DFT results

Within OFR2, the Au-In-Bi compound Au₃InBi (space group P3m1, trigonal) ((0001)-plane biaxial strain: +1%) is found to have a density of states within about 0.2 eV of the Fermi level of 0.335 states/eV per atom and a mean in-plane stress, positive in tension of 1.103 GPa.